[DFT (r2SCAN)] BaTiO3 (P4mm), tetragonal perovskite structure, in shear on (010) along [101], other stresses relaxed (remark: in r2SCAN the structure is unstable, or nearly so, even before it's strained; the structure may change to another form before the highest stress): distance between the Ti-O neighbours that the load stretches most (at 15.8% shear strain) = 2.771 Å, distance between the Ti-O neighbours that the load stretches most (at 17.5% shear strain) = 2.894 Å, distance between the Ti-O neighbours that the load stretches most (at 19.2% shear strain) = 3.040 Å, distance between the Ti-O neighbours that the load stretches most (at 21% shear strain) = 3.170 Å, distance between the Ti-O neighbours that the load stretches most (at 24.5% shear strain) = 3.373 Å, distance between the Ti-O neighbours that the load stretches most (at 28% shear strain) = 3.525 Å